DFT results

LDA gives Nd-doped wurtzite GaN with Nd on 25% of cation sites (stress-free, one quasi-random Ga36Nd12N48 cell) (remark: not checked against measurements) a static dielectric tensor component ε_11 = ε_22 at constant strain (3 ∥ c) of 12.85 and a static relative permittivity ε_r along c at constant strain of 15.16. r2SCAN+rVV10 predicts that Zn/Si co-substituted wurtzite AlN with cation-site fractions of 8.33% Zn and 8.33% Si ((0001) film at 0% biaxial strain, one quasi-random Al40Zn4Si4N48 cell) (remark: not checked against measurements) has a static dielectric tensor component ε_11 = ε_22 at constant strain (3 ∥ c) of 8.13 and a static relative permittivity ε_r along c at constant strain of 9.54. r2SCAN+rVV10 gives Sc-doped wurtzite AlN with Sc on 33.3% of cation sites ((0001) film at -1% biaxial strain, one quasi-random Al32Sc16N48 cell) (remark: not checked against measurements) a static dielectric tensor component ε_11 = ε_22 at constant strain (3 ∥ c) of 9.31 and a static relative permittivity ε_r along c at constant strain of 12.20. r2SCAN gives wurtzite AlN with La on 16.7% of the cation sites, with the dopants filling whole columns along c (stress-free, Al40La8N48 cell) a static dielectric tensor component ε_11 = ε_22 at constant strain (3 ∥ c) of 11.55 and a static relative permittivity ε_r along c at constant strain of 12.08. r2SCAN predicts that wurtzite-structure Al0.75Sc0.25N with 6.25% cation-site occupancy by hafnium and 2.08% charge-compensating metal-site vacancies (stress-free, one quasi-random Al32Sc12Hf3N48 cell) has a static dielectric tensor component ε_11 = ε_22 at constant strain (3 ∥ c) of 9.49 and a static relative permittivity ε_r along c at constant strain of 14.98. r2SCAN+rVV10 gives B-doped wurtzite Al0.67Sc0.33N with B on 8.33% of cation sites ((0001) film at +2% biaxial strain, one quasi-random Al28Sc16B4N48 cell) (remark: not checked against measurements) a static dielectric tensor component ε_11 = ε_22 at constant strain (3 ∥ c) of 10.39 and a static relative permittivity ε_r along c at constant strain of 17.77. HSE06 predicts that Zn/Hf co-substituted wurtzite Al0.67Sc0.33N with cation-site fractions of 8.33% Zn and 8.33% Hf (stress-free, one quasi-random Al24Sc16Hf4Zn4N48 cell) has a static dielectric tensor component ε_11 = ε_22 at constant strain (3 ∥ c) of 9.89 and a static relative permittivity ε_r along c at constant strain of 15.70. r2SCAN gives Sc-doped wurtzite AlN with Sc on 16.7% of cation sites ((0001) film at -1% biaxial strain, one quasi-random Al40Sc8N48 cell) (remark: not checked against measurements) a static dielectric tensor component ε_11 = ε_22 at constant strain (3 ∥ c) of 8.51 and a static relative permittivity ε_r along c at constant strain of 10.55. r2SCAN+rVV10 gives La-doped wurtzite Al0.67Sc0.33N with La on 16.7% of cation sites ((0001) film at -3% biaxial strain, one quasi-random Al24Sc16La8N48 cell) (remark: not checked against measurements) a static dielectric tensor component ε_11 = ε_22 at constant strain (3 ∥ c) of 13.91 and a static relative permittivity ε_r along c at constant strain of 16.10. LDA predicts that wurtzite Al0.75Sc0.25N with Ca on 2.08% of the cation sites and O on 2.08% of the anion sites (stress-free, one quasi-random Al35Sc12CaN47O cell) has a static dielectric tensor component ε_11 = ε_22 at constant strain (3 ∥ c) of 9.48 and a static relative permittivity ε_r along c at constant strain of 12.87. r2SCAN+rVV10 gives Sc-doped wurtzite AlN with Sc on 41.7% of cation sites ((0001) film at +1% biaxial strain, one quasi-random Al28Sc20N48 cell) (remark: not checked against measurements) a static dielectric tensor component ε_11 = ε_22 at constant strain (3 ∥ c) of 9.90 and a static relative permittivity ε_r along c at constant strain of 15.52. r2SCAN predicts that Mg/Ti co-substituted wurtzite AlN with cation-site fractions of 16.7% Mg and 16.7% Ti ((0001) film at -3% biaxial strain, one quasi-random Al32Mg8Ti8N48 cell) (remark: not checked against measurements) has a static dielectric tensor component ε_11 = ε_22 at constant strain (3 ∥ c) of 9.01 and a static relative permittivity ε_r along c at constant strain of 10.62. PBEsol gives Zn/Ta co-substituted wurtzite GaN with cation-site fractions of 4.17% Zn and 2.08% Ta (stress-free, one quasi-random Ga45Zn2TaN48 cell) (remark: not checked against measurements) a static dielectric tensor component ε_11 = ε_22 at constant strain (3 ∥ c) of 10.46 and a static relative permittivity ε_r along c at constant strain of 11.73. r2SCAN+rVV10 gives wurtzite Al0.75Sc0.25N with Y on 8.33% of the cation sites ((0001) film at -1% biaxial strain, one quasi-random Al32Sc12Y4N48 cell) (remark: not checked against measurements) a static dielectric tensor component ε_11 = ε_22 at constant strain (3 ∥ c) of 9.61 and a static relative permittivity ε_r along c at constant strain of 12.67. r2SCAN gives Zn/Hf co-substituted wurtzite AlN with cation-site fractions of 8.33% Zn and 8.33% Hf ((0001) film at +2% biaxial strain, one quasi-random Al40Zn4Hf4N48 cell) (remark: not checked against measurements) a static dielectric tensor component ε_11 = ε_22 at constant strain (3 ∥ c) of 8.96 and a static relative permittivity ε_r along c at constant strain of 12.00. r2SCAN+rVV10 gives ZnO (wurtzite) ((0001) film at -2% biaxial strain) (remark: not checked against measurements) a static dielectric tensor component ε_11 = ε_22 at constant strain (3 ∥ c) of 8.47 and a static relative permittivity ε_r along c at constant strain of 9.11. r2SCAN+rVV10 predicts that La-doped wurtzite Al0.67Sc0.33N with La on 8.33% of cation sites ((0001) film at 0% biaxial strain, one quasi-random Al28Sc16La4N48 cell) (remark: not checked against measurements) has a static dielectric tensor component ε_11 = ε_22 at constant strain (3 ∥ c) of 11.27 and a static relative permittivity ε_r along c at constant strain of 15.11. r2SCAN+rVV10 gives wurtzite Al0.83Sc0.17N with Y on 16.7% of the cation sites (stress-free, one quasi-random Al32Sc8Y8N48 cell) a static dielectric tensor component ε_11 = ε_22 at constant strain (3 ∥ c) of 10.02 and a static relative permittivity ε_r along c at constant strain of 12.98. r2SCAN+rVV10 predicts that wurtzite GaN with La on 16.7% of the cation sites ((0001) film at 0% biaxial strain, one quasi-random Ga40La8N48 cell) (remark: not checked against measurements) has a static dielectric tensor component ε_11 = ε_22 at constant strain (3 ∥ c) of 12.75 and a static relative permittivity ε_r along c at constant strain of 14.41. PBEsol gives Sr/Ge co-substituted wurtzite GaN with cation-site fractions of 8.33% Sr and 8.33% Ge (stress-free, one quasi-random Ga40Sr4Ge4N48 cell) (remark: not checked against measurements) a static dielectric tensor component ε_11 = ε_22 at constant strain (3 ∥ c) of 11.13 and a static relative permittivity ε_r along c at constant strain of 13.04. PBEsol gives Y-doped wurtzite Al0.67Sc0.33N with Y on 2.08% of cation sites (stress-free, one quasi-random Al31Sc16YN48 cell) a static dielectric tensor component ε_11 = ε_22 at constant strain (3 ∥ c) of 10.15 and a static relative permittivity ε_r along c at constant strain of 14.14. r2SCAN gives wurtzite ZnO with Mg on 25% of the cation sites, with the dopants filling adjacent basal planes in turn (stress-free, Zn36Mg12O48 cell) (remark: not checked against measurements) a static dielectric tensor component ε_11 = ε_22 at constant strain (3 ∥ c) of 7.85 and a static relative permittivity ε_r along c at constant strain of 8.42. LDA gives Zn/Hf co-substituted wurtzite Al0.75Sc0.25N with cation-site fractions of 4.17% Zn and 4.17% Hf (stress-free, one quasi-random Al32Sc12Hf2Zn2N48 cell) a static dielectric tensor component ε_11 = ε_22 at constant strain (3 ∥ c) of 9.78 and a static relative permittivity ε_r along c at constant strain of 13.44. PBEsol predicts that wurtzite GaN with Mg on 16.7% of the cation sites and Ti on 16.7% of the cation sites ((0001) film at -2% biaxial strain, one quasi-random Ga32Mg8Ti8N48 cell) (remark: not checked against measurements) has a static dielectric tensor component ε_11 = ε_22 at constant strain (3 ∥ c) of 11.09 and a static relative permittivity ε_r along c at constant strain of 12.74.